Computed values

gas-phase bond fission of SeO2Cl yielding SeO2 + Cl
functional: PBE0-D3(BJ)//ωB97X-D3(BJ)
remark: not checked against measurements
bond dissociation energy at 0 K: 0.87 eV

unimolecular gas-phase decomposition of InF2(NH2) to InF2 + NH2
functional: B2GP-PLYP-D3(BJ)//ωB97X-D3(BJ)
remark: not checked against measurements
bond dissociation energy at 0 K: 2.86 eV

gas-phase dissociation InCl2(StBu) → InCl(StBu) + Cl
functional: B2GP-PLYP-D3(BJ)//ωB97X-D3(BJ)
remark: not checked against measurements
bond dissociation energy at 0 K: 3.75 eV

the gas-phase dissociation TiFCl → TiCl + F
functional: B2GP-PLYP-D3(BJ)//ωB97X-D3(BJ)
remark: not checked against measurements
bond dissociation energy at 0 K: 6.42 eV

the gas-phase dissociation TiCl4(PMe3) → TiCl4 + PMe3
functional: B2GP-PLYP-D3(BJ)//ωB97X-D3(BJ)
remark: not checked against measurements
bond dissociation energy at 0 K: 0.96 eV

gas-phase bond fission of SiHFBrI yielding SiHBrI + F
functional: r2SCAN-D4//ωB97X-D3(BJ)
remark: not checked against measurements
bond dissociation energy at 0 K: 6.24 eV

unimolecular gas-phase decomposition of GeH3(NiPr2) to GeH3 + NiPr2
functional: ωB97M-V//ωB97X-D3(BJ)
remark: not checked against measurements
bond dissociation energy at 0 K: 2.91 eV

gas-phase dissociation Ir(Me-amd)(cod) → Ir(Me-amd) + cod, Me-amd: N,N'-dimethylacetamidinato, cod: 1,5-cyclooctadiene
functional: ωB97M-V//ωB97X-D3(BJ)
remark: not checked against measurements
bond dissociation energy at 0 K: 4.89 eV

gas-phase dissociation GaH3(PMe3) → GaH2(PMe3) + H
functional: PBE0-D3(BJ)//ωB97X-D3(BJ)
remark: not checked against measurements
bond dissociation energy at 0 K: 3.30 eV

the gas-phase dissociation SiMe2(OEt)2 → SiMe(OEt)2 + CH3
functional: ωB97M-V//ωB97X-D3(BJ)
remark: not checked against measurements
bond dissociation energy at 0 K: 4.15 eV

unimolecular gas-phase decomposition of WF(NH2) to WF + NH2
functional: CCSD(T)//ωB97X-D3(BJ)
remark: not checked against measurements; a ground state's spin is unsure
bond dissociation energy at 0 K: 4.44 eV

gas-phase bond fission of ReO2Cl yielding ReO2 + Cl
functional: B2GP-PLYP-D3(BJ)//ωB97X-D3(BJ)
remark: not checked against measurements
bond dissociation energy at 0 K: 4.94 eV